Q: What does r²SCAN give for ordered K0.5Li0.5NO3 (R-3)?
A: The average sound velocity v_m is 2.56 km/s, the maximum sound velocity over all directions is 5.67 km/s, the slowest speed of sound in any crystal direction is 1.70 km/s, the Z_ac (polycrystalline) is 10.3 MRayl and the amorphous limit of the lattice thermal conductivity at room temperature from the Cahill model is 0.88 W/(m·K).

Q: What does r2SCAN+D4 give for (HClO)(IClO) (P2_1)?
A: The mass density is 2.70 g/cm^3 and the ΔE vs. competing phases is 359 meV atom⁻¹.

Q: What does HSE give for BaN2 (C2/c)?
A: The calculated band gap E_g is 0.00 eV.

Task: estimate the r2SCAN+rVV10 result for TlCl (P2_13).
Answer: mass density 6.68 g/cm^3, ΔE vs. competing phases 35 meV atom⁻¹ and crystal binding energy relative to isolated atoms 3.01 eV per atom
When TlCl (Pm-3m) is measured, the density is 7 g/cm³ (288 to 298 K) and the cohesive energy is 508 kJ/mol (heats of formation).

Task: estimate the r²SCAN result for CoGeO3(OH) (Pm) (no spin).
Answer: mass density 5.82 g/cm^3 and crystal binding energy relative to isolated atoms 4.62 eV per atom

Task: estimate the r²SCAN result for ReOs6 (P6_3/m).
Answer: shear modulus 273 GPa and Young's modulus 675 GPa

Q: What does r2SCAN+rVV10 give for Ni3HgN (Pm-3m)?
A: The mass density is 11.63 g/cm^3, the ΔE vs. competing phases is -54 meV atom⁻¹, the crystal binding energy relative to isolated atoms is 4.12 eV per atom and the DOS at E_F is 0.48 per eV per atom.

Task: estimate the r²SCAN result for Sr2CuH6 (I4/mmm).
Answer: mass density 4.04 g/cm^3, crystal binding energy relative to isolated atoms 2.81 eV per atom and DOS at E_F 0.12 per eV per atom

Task: estimate the r2SCAN+rVV10 result for Rb2Te3 (Immm).
Answer: E_form -0.87 eV per atom

Task: estimate the r²SCAN result for Li2BeTeBr2 (R3m).
Answer: E_form -1.28 eV per atom

Task: estimate the GGA-PBE result for ZrCoBi (F-43m).
Answer: magnetic moment per atom 0.00 Bohr magnetons per atom

Task: estimate the r²SCAN result for Ca2Pt2In (C2/c).
Answer: E_form -0.99 eV per atom

Task: estimate the HSE result for ordered Ba0.5Ca0.5NH (I4/mcm).
Answer: calculated band gap E_g 3.00 eV

Q: What does GGA-PBEsol give for ordered Rb0.5Na0.5BeF3 (C2/c)?
A: The mass density is 3.05 g/cm^3.

Task: estimate the r2SCAN+rVV10 result for CsMn2Cl6 (P2_1/m).
Answer: maximum local magnetic moment 4.23 μB and abs(P(E_F)) 100 %

Q: What does r²SCAN give for ordered Ga1.5Al1.5O3N (R-3m)?
A: The volume is 9.6 Å^3/atom.

Task: estimate the r2SCAN+D4 result for MoO3·H2O (Cm).
Answer: mass density 3.53 g/cm^3 and ΔE vs. competing phases 23 meV atom⁻¹
In experiments on H2MoO4 (phase not stated), the density is 3.112 g/cm³.

Q: What does r2SCAN+rVV10 give for RbPbCl3 (P6_3)?
A: The volume is 36.9 Å^3/atom.

Q: What does r2SCAN+U+rVV10 give for LuFe2O4 (P2/m)?
A: The E_form is -2.42 eV per atom.

Task: estimate the HSE result for CuF2 (Pbca).
Answer: calculated band gap E_g 4.96 eV

Q: What does optB86b-vdW give for Ba3Lu2O5Cl2 (I4/mmm)?
A: The E_form is -3.26 eV per atom.

Task: estimate the GGA-PBE result for La2MgZrO6 (P2_1/c).
Answer: volume 13.5 Å^3/atom

Task: estimate the r²SCAN result for Li3Sc(BO3)2 (P2_1/c).
Answer: magnetic moment per atom 0.00 Bohr magnetons per atom

Q: What does r2SCAN+rVV10 give for Rb2PtCl5 (P4/mmm)?
A: The mass density is 3.83 g/cm^3, the ΔE vs. competing phases is 38 meV atom⁻¹, the crystal binding energy relative to isolated atoms is 3.35 eV per atom and the DOS at E_F is 0.05 per eV per atom.

Task: estimate the r2SCAN+rVV10 result for Cs2ZnFe(CN)6 (Fm-3m).
Answer: shear modulus 13 GPa and Young's modulus 38 GPa

Q: What does r²SCAN give for LuSbO4 (Cmc2_1)?
A: The mass density is 7.91 g/cm^3, the ΔE vs. competing phases is 124 meV atom⁻¹ and the crystal binding energy relative to isolated atoms is 5.52 eV per atom.

Q: What does GGA-PBE give for Ge2TeS (Pmc21)?
A: The magnetic moment per atom is 0.00 Bohr magnetons per atom.

Task: estimate the r²SCAN result for Tl2Ca2O5 (Cmc21).
Answer: shear modulus 40 GPa and Young's modulus 107 GPa

Q: What does HSE give for Cs3Er2F9 (R3m) (remark: 4f levels left out)?
A: The calculated band gap E_g is 8.91 eV.

Q: What does GGA-PBE give for NaNbB4 (Immm)?
A: The magnetic moment per atom is 0.00 Bohr magnetons per atom.

Task: estimate the r²SCAN result for La4Sc2RuSi3 (Immm) (no spin).
Answer: mass density 5.48 g/cm^3, crystal binding energy relative to isolated atoms 5.00 eV per atom and DOS at E_F 0.864 per eV per atom

Q: What does r2SCAN+rVV10 give for Mn5(NH3)2Se5 (Imm2)?
A: The mass density is 3.75 g/cm^3 and the crystal binding energy relative to isolated atoms is 3.68 eV per atom.